trigonal KGaAsH (P3m1) / PET-OMAD-S (machine-learned potential) / single-crystal elastic constant C44: 24.82 GPa / isotropic Poisson ratio (VRH): 0.183 / polycrystalline longitudinal sound velocity: 4.332 km/s / speed of sound (shear waves, polycrystal): 2.699 km/s / elastic-constant Debye temperature TD: 320.7 K
tetragonal TaVAl2 (P4/mmm) / PBEsol / single-crystal elastic constant C44: 120.1 GPa / orientationally averaged unscreened plasma frequency: 4.728 eV / basal-plane Drude plasma energy ħω_p: 4.060 eV / Drude plasma frequency for light polarized along c: 5.840 eV / product of resistivity and electron mean free path, averaged over directions: 11.44 10⁻¹⁶ Ω m² / basal-plane resistivity scaling figure of merit (ρ0λ): 13.39 10⁻¹⁶ Ω m²
RbIF6 (R-3) / SevenNet-0 (machine-learned potential) / single-crystal elastic constant C44: 4.11 GPa / isotropic Poisson ratio (VRH): 0.200 / polycrystalline longitudinal sound velocity: 1.940 km/s / speed of sound (shear waves, polycrystal): 1.188 km/s / elastic-constant Debye temperature TD: 147.4 K
tetragonal TiCuAl2 (P4/mmm) / EAM (force field) (remark: doubtful: it relaxed to a cell whose proportions differ from the given one's by over 8%) / single-crystal elastic constant C44: 47.17 GPa / isotropic Poisson ratio (VRH): 0.303 / polycrystalline longitudinal sound velocity: 5.382 km/s / speed of sound (shear waves, polycrystal): 2.862 km/s / elastic-constant Debye temperature TD: 379.4 K
tetragonal PdAuAg (I4mm) / SevenNet-l3i5 (machine-learned potential) / single-crystal elastic constant C44: 52.13 GPa / isotropic Poisson ratio (VRH): 0.383 / polycrystalline longitudinal sound velocity: 3.592 km/s / speed of sound (shear waves, polycrystal): 1.565 km/s / elastic-constant Debye temperature TD: 204.3 K
rhombohedral LaScS2 (R-3m) / SevenNet-l3i5 (machine-learned potential) / single-crystal elastic constant C44: 58.97 GPa / isotropic Poisson ratio (VRH): 0.333 / polycrystalline longitudinal sound velocity: 5.482 km/s / speed of sound (shear waves, polycrystal): 2.745 km/s / elastic-constant Debye temperature TD: 331.1 K
Cd2Be4S3Se3 (P3m1) / PET-MAD-S 1.6 (machine-learned potential) / single-crystal elastic constant C44: 30.31 GPa / isotropic Poisson ratio (VRH): 0.279 / polycrystalline longitudinal sound velocity: 5.247 km/s / speed of sound (shear waves, polycrystal): 2.906 km/s / elastic-constant Debye temperature TD: 359.9 K
cubic Ca2Ir (Fm-3m) / r²SCAN / single-crystal elastic constant C44: 13.32 GPa / isotropic Poisson ratio (VRH): 0.316 / polycrystalline longitudinal sound velocity: 3.766 km/s / speed of sound (shear waves, polycrystal): 1.952 km/s / elastic-constant Debye temperature TD: 217.6 K